Task: estimate the MACE-MPA-0 (machine-learned potential) result for Ti2TaNb3Mo10 (space group Pmmm).
Answer: formation energy -0.1 eV/atom

Task: estimate the HSE result for CaMg₂Cu₂ (space group Cmc2₁) (remark: doubtful: it includes the strain energy of another functional's geometry).
Answer: formation energy -0.1 eV/atom